Calculated properties

Calculations on Ta2O5 (Cmmm) (+1% uniaxial strain along [010]) with DFT (PBE) yield a strain energy of 1.028 meV atom⁻¹ and a uniaxial stress (tension positive) of 2.483 GPa.
With DFT (PBEsol), we obtain for gamma′-Fe$_{3}$PdN (-1.5% biaxial strain in the (001) plane) (remark: doubtful) a strain energy of 6.667 meV atom⁻¹.
Calculations on orthorhombic CoNi$_{3}$Si$_{8}$ (Cmmm, #65) (+2% biaxial strain in the (001) plane) with GFN1-xTB (tight binding) yield a strain energy of 3.665 meV atom⁻¹ and a direction-averaged in-plane stress σ$_{ip}$ (positive for tension) of 2.096 GPa.
Calculations on monoclinic ordered W$_{0.75}$Mo$_{0.25}$Si$_{2}$ (C2/m, #12) (+3% biaxial strain in the (001) plane) with MACE-MPA-0 (machine-learned potential) yield a strain energy of 42.46 meV atom⁻¹ and a direction-averaged in-plane stress σ$_{ip}$ (positive for tension) of 15.85 GPa.